rearranged form of bare C54-TiSi2(001), after adsorbing 5.1 Cl per nm², simulation cell with a 1.57 nm² cross-section parallel to the surface by r²SCAN+rVV10 (remark: a rebuilt layer, which a real surface needn't reach; from a provisional projection) -> mean Cl-Ti ICOHP (added Cl bonded to 1 Ti) -4.70 eV, mean Cl-Ti bond order ICOBI (added Cl bonded to 1 Ti) 0.90
α-cristobalite SiO2(101) surface with 4.9 single silanol groups per nm², O atom (in C3H9OSi; bonded to C and Si; accepting an H bond from O) of the adsorbed product of the step O-SiMe3* + H2O2 → O-SiMe2(OMe)* + H2O (earlier: SiMe3(NMe2) binds at O-H and loses NMe2 as HNMe2), adsorbate coverage of 0.61 per nm² by PBEsol ΔSCF on r²SCAN+rVV10 geometries (remark: not checked against measurements; the product may have lower forms) -> core-level O 1s binding-energy shift (relative to O bonded to H and O in gaseous H2O2) -2.69 eV